3C-SiC (space group F-43m), In on Si's site, charge -1, no free-carrier scattering, 1e20 defects/cm³ by r2SCAN + T-matrix and Boltzmann transport (remark: this method missed its lab check on dopants that give free carriers; the defect's scattering is probably a little low; may not be converged in the phonon mesh) => LTC at 300 K with the defect modelled solely by changes in interatomic force constants 357 W m-1 K-1
rhombohedral indium gallium zinc oxide (space group R3m), Y_{Zn} defect, ordered host, defect charge +1, defect density 1E20/cm³, carrier scattering of phonons omitted, direction-averaged by r2SCAN + T-matrix and Boltzmann transport (remark: this method missed its lab check on dopants that give free carriers; the defect's scattering is probably a little low; the real, disordered material conducts heat much less well) => LTC at 300 K with the defect modelled solely by changes in interatomic force constants 21.1 W m-1 K-1
zinc-blende BP (space group F-43m), C on B's site, charge +1, no free-carrier scattering, 1e20 defects/cm³ by HSE06 (partly with r2SCAN force constants) + T-matrix and Boltzmann transport (remark: the same calculation in r2SCAN missed its lab check on dopants that give free carriers) => κ_L (300 K, boundary MFP 20 nm) 34.6 W m-1 K-1, κ_L (300 K, boundary MFP 100 nm) 107 W m-1 K-1, κ_L (300 K, boundary MFP 1000 nm) 284 W m-1 K-1
silicon, Ni_{Si} defect, neutral, defect concentration 1 × 10²⁰ cm⁻³ by r2SCAN + T-matrix and Boltzmann transport (remark: this method missed its lab check; the change in the bonds probably reaches beyond the atoms calculated; rough, as its electronic state depends on the k-points; rough, as an atom is too loosely held to be harmonic) => phonon thermal conductivity at 300 K with the defect's mass mismatch but unchanged force constants 120 W m-1 K-1, LTC at 300 K with the defect modelled solely by changes in interatomic force constants 42.9 W m-1 K-1
diamond (carbon), Ba_{C} defect, uncharged by r2SCAN + T-matrix and Boltzmann transport (remark: this method missed its lab check) => k_L (300 K, defect conc. 1e17 cm⁻³) 2300 W m-1 K-1, phononic thermal conductivity at 300 K with 1 × 10¹⁸ defects per cubic centimeter 2080 W m-1 K-1, lattice thermal conductivity (LTC) with 1 × 10^19 defects/cm^3 at T = 300 K 1250 W m-1 K-1, lattice heat conductivity for 1 × 10²⁰ defects per cubic centimetre at 300 K 361 W m-1 K-1
alpha-Al2O3 (space group R-3c), N on O's site, charge -1, no free-carrier scattering, 1e20 defects/cm³ by PBEsol (partly with r2SCAN force constants) + T-matrix and Boltzmann transport (remark: the same calculation in r2SCAN missed its lab check on dopants that give free carriers; the defect's scattering is probably a little low) => κ_lat perpendicular to c at 300 K 34.9 W m-1 K-1, lattice contribution to the thermal conductivity in the c direction at 300 K 35.7 W m-1 K-1
BN (space group F-43m), interstitial Si, neutral by PBEsol (partly with r2SCAN force constants) + T-matrix and Boltzmann transport (remark: the same calculation in r2SCAN missed its lab check; from a small supercell, whose images affect the defect strongly) => k_L (300 K, defect conc. 1e17 cm⁻³) 863 W m-1 K-1, phononic thermal conductivity at 300 K with 1 × 10¹⁸ defects per cubic centimeter 821 W m-1 K-1, lattice thermal conductivity (LTC) with 1 × 10^19 defects/cm^3 at T = 300 K 597 W m-1 K-1, lattice heat conductivity for 1 × 10²⁰ defects per cubic centimetre at 300 K 231 W m-1 K-1
aluminum arsenide, B_{Al} defect, neutral, defect concentration 1 × 10²⁰ cm⁻³ by PBEsol (partly with r2SCAN force constants) + T-matrix and Boltzmann transport (remark: the same calculation in r2SCAN missed its lab check) => κ_L (300 K, boundary MFP 20 nm) 6.40 W m-1 K-1, κ_L (300 K, boundary MFP 100 nm) 13.9 W m-1 K-1, κ_L (300 K, boundary MFP 1000 nm) 28.4 W m-1 K-1
indium arsenide, Li_{In} defect, net charge -2 per defect, number density 1 x 10^20/cm^3, scattering by free charge carriers excluded by PBEsol (partly with r2SCAN force constants) + T-matrix and Boltzmann transport (remark: the same calculation in r2SCAN missed its lab check on dopants that give free carriers; the defect's scattering is probably a little low; the change in the bonds probably reaches beyond the atoms calculated; the host's gap nearly or wholly closes in this functional) => LTC at 300 K with the defect modelled solely by changes in interatomic force constants 10.5 W m-1 K-1
bixbyite In2O3 (space group Ia-3), K on In's site, S6-symmetric In site, charge -2, no free-carrier scattering by r2SCAN + T-matrix and Boltzmann transport (remark: this method missed its lab check on dopants that give free carriers; the defect's scattering is probably a little low; rough, as an atom is too loosely held to be harmonic) => k_L (300 K, defect conc. 1e17 cm⁻³) 13.4 W m-1 K-1, phononic thermal conductivity at 300 K with 1 × 10¹⁸ defects per cubic centimeter 13.4 W m-1 K-1, lattice thermal conductivity (LTC) with 1 × 10^19 defects/cm^3 at T = 300 K 13.2 W m-1 K-1, lattice heat conductivity for 1 × 10²⁰ defects per cubic centimetre at 300 K 11.7 W m-1 K-1, lattice thermal conductivity κ_L (300 K, 1e21 defects/cm³) 7.53 W m-1 K-1
monoclinic hafnium oxide, Liᵢ defect, defect charge +1, conc. 1E20 cm-3, w/o free-carrier scattering, directional avg. by r2SCAN + T-matrix and Boltzmann transport (remark: this method missed its lab check on dopants that give free carriers; the defect's scattering is probably a little low; the host's anharmonic force constants fit less well than usual) => κ_L (300 K, massless defect, IFC perturbation only) 12.1 W m-1 K-1
cassiterite (tin dioxide), N_{O} defect, charge-neutral paramagnetic centers with 1 unpaired electron, N_def = 1×10^20 cm^-3 by PBEsol (partly with r2SCAN force constants) + T-matrix and Boltzmann transport (remark: the same calculation in r2SCAN missed its lab check; leaves out scattering by the defect's spin or reorientation) => κ_lat perpendicular to c at 300 K 31.7 W m-1 K-1, lattice contribution to the thermal conductivity in the c direction at 300 K 46.8 W m-1 K-1